First-principles data

When a slab model of the (100) surface of HfMn2P2 (thickness t ≈ 8 Å (ordered-cell indices), Re substitution at the outermost Mn sites) is calculated with PBEsol, the DOS near EF (about ±0.2 eV) is 0.709 states/eV per atom.

We ran HSE06 on the (101) facet of Co2PtAl3 (P4/mmm) (t_film = 10.7 Å) and found that its DOS near EF (about ±0.2 eV) is 0.213 states/eV per atom.

We ran HSE06 on CaLa2Ag6 (P6/mmm) and found that its DOS near EF (about ±0.2 eV) is 0.624 states/eV per atom.

When ZrTaCSn (P-3m1) is calculated with HSE12s, the DOS near EF (about ±0.2 eV) is 0.326 states/eV per atom.

When the (001) facet of W4AlSe8 (F-43m) (t_film = 15.2 Å) is calculated with HSE03, the DOS near EF (about ±0.2 eV) is 0.365 states/eV per atom.

We ran HISS on SrAu6Ge (R-3m) and found that its DOS near EF (about ±0.2 eV) is 0.270 states/eV per atom.

We ran r2SCAN+rVV10 on V2Fe (P-3m1) and found that its DOS near EF (about ±0.2 eV) is 0.444 states/eV per atom.

When the (100) surface of PtNi2 (C2/m) (7.7 Å film) is calculated with HSE06 (remark: doubtful: the cells may be in different spin or electronic states, so their differences needn't come from the stated change), the DOS near EF (about ±0.2 eV) is 0.232 states/eV per atom, the spin polarization near the Fermi level is -15.06 % and the max. atomic spin moment ms is 1.269 Bohr magnetons.

When a slab model of the (110) surface of PtSi (thickness of about 8 Å, with substitution of the outermost Si by Ge) is calculated with PBEsol, the DOS near EF (about ±0.2 eV) is 0.458 states/eV per atom.

We ran PBEsol on the (110) facet of MnRhNiAl (F-43m) (t_film = 8.3 Å) and found that its DOS near EF (about ±0.2 eV) is 0.538 states/eV per atom, its spin polarization near the Fermi level is -10.09 % and its max. atomic spin moment ms is 3.736 Bohr magnetons.

When α-Ti is calculated with WC, the DOS near EF (about ±0.2 eV) is 1.166 states/eV per atom and the average Fermi velocity is 2.645 10⁵ m/s.

When a slab model of the (110) surface of Y3Pt2Ni (~12 Å thick ({110} of the parent cubic lattice), outermost Pt replaced by Au) is calculated with PBEsol (remark: doubtful), the DOS near EF (about ±0.2 eV) is 0.590 states/eV per atom.

When the (010) facet of Zr8CN2 (C2/m) (t_film = 3.8 Å) is calculated with HSE06, the DOS near EF (about ±0.2 eV) is 0.859 states/eV per atom.

We ran HSE06 on the (110) facet of AmP (Fm-3m) (t_film = 10.0 Å) and found that its DOS near EF (about ±0.2 eV) is 0.261 states/eV per atom, its spin polarization near the Fermi level is 91.88 % and its max. atomic spin moment ms is 5.942 Bohr magnetons.

When the (11-20) facet of Zr4SiC2P (P-6m2) (t_film = 5.0 Å) is calculated with r2SCAN+SOC, the DOS near EF (about ±0.2 eV) is 0.410 states/eV per atom.

We ran PBEsol on a (110) film of Sr3MgIn2 (about 9 Å thick, with Al for the outermost In) (remark: doubtful) and found that its DOS near EF (about ±0.2 eV) is 0.951 states/eV per atom.